DFT results

When iron at an interstitial site (Feᵢ) in diamond cubic Si (charge 0, spin 1, about Td symmetry, nucleus: Si with 4 Si at 2.35 to 2.36 Å, 4.52 Å from the atom with the most spin, mean of 12 alike) is calculated with r²SCAN on HSE06 geometries (remark: the isotropic part lacks core polarization), the ²⁹Si a_iso is -2.86 MHz and the axial spin-dipolar term b of the ²⁹Si A-tensor (A∥ = a_iso + 2b) is -0.47 MHz.
When a carbon-site vacancy (V_C) in 3C-SiC (F4̄3m) (3C polytype, charge +1, spin 1/2, about Cs symmetry, nucleus: Si with 4 C at 1.87 to 1.88 Å, 4.5 Å from the atom with the most spin, mean of 4 alike) is calculated with hybrid DFT (HSE06) (remark: the isotropic part lacks core polarization), the ²⁹Si a_iso is -10.4 MHz and the axial spin-dipolar term b of the ²⁹Si A-tensor (A∥ = a_iso + 2b) is -0.54 MHz.